- yttrium scandium gallium nitride YSc₆GaN₈ (space group C2/m): PBE mean distance from the Ga site to its 6 nearest neighbours 2.248 Å
- Sn₂Pb₂Se₃Te (space group P4/mmm): PBEsol volume 28.8 Å³/atom
- AgO4I (space group I-42m), +1% biaxial strain in the (001) plane: vdW-DF (remark: without LO-TO splitting) top optical phonon 649 cm-1
- KCrS2 (space group R-3m), spins alternating (0001) planes: PBE net moment 0.00 μB/atom
- AgGaTe2 (space group Ama2): PBE+D3(BJ) energy of formation -0.15 eV/atom; vs expt.: AgGaTe2 (I-42d): formation enthalpy = -140.2 kJ/mol
- iron lead tantalum oxide FePb₂TaO₆ (space group C2/m): PET-OMat-S (machine-learned potential) shear modulus (Hill average) 51.28 GPa, Young's modulus (Hill average) 126.4 GPa, Poisson's ratio (Hill average) 0.233, longitudinal speed of sound in a polycrystal 3.932 km/s, transverse speed of sound in a polycrystal 2.321 km/s, elastic Debye temperature 325.3 K
- platinum telluride PtTe₂, freestanding sheet: PBEsol mean in-plane Young's modulus of the sheet 62.63 N/m
- antiperovskite MgCo₃C (space group Pm-3m): PBEsol density of states within about 0.2 eV of the Fermi level 0.749 states/eV per atom, spin polarisation near the Fermi level -51.32 %, largest spin moment on one atom 0.365 μB
- ordered Si₂.₅Ge₀.₅N₄ (space group Pm), +1% equibiaxial strain in (001): PBE mean electron mass 0.46 m_e
- strontium titanium vanadium oxide Sr₃Ti₄V₂O₁₅ (space group P1): r2SCAN largest spin moment on one atom 1.140 μB
- Al7N2P3As2 (space group Cm): PBEsol lattice constant a 12.16 Å, lattice constant b 3.690 Å, lattice constant c 10.92 Å, density 3.123 g/cm³, mean distance to the nearest neighbour 2.172 Å, β of the conventional cell 94.06 °
- body-centered cubic Ta: vdW-DF-cx density of states within about 0.2 eV of the Fermi level 1.308 states/eV per atom, mean Fermi velocity 6.152 10⁵ m/s, shear modulus (Hill average) 64.17 GPa, Young's modulus (Hill average) 174.6 GPa, elastic constant C11 285.8 GPa, elastic constant C12 170.2 GPa; vs expt.: shear modulus = 69 GPa (annealed), Young's modulus = 185 GPa (bcc, 293 K), C11 = 267 GPa (single crystal, 300 K), C12 = 157 GPa (cubic, single crystal, 298 K, adiabatic)
- TiNb₃CN₃ (space group P4/mmm), +2% equibiaxial strain in (001): PET-OMat-S (machine-learned potential) energy relative to the unstrained cell 15.58 meV/atom, mean in-plane stress, positive in tension 10.88 GPa
- Sn2GeSiO8 (space group Cmmm), +1.5% uniaxial strain along [010]: rigid-ion Morse (force field) volume 10.5 Å³/atom
- copper manganese antimonide CuMnSb (space group I-4m2): PBEsol volume 17.8 Å³/atom
- titanium tungsten aluminum carbide TiWAlC (space group P-3m1): LDA density of states within about 0.4 eV of the Fermi level 0.373 states/eV per atom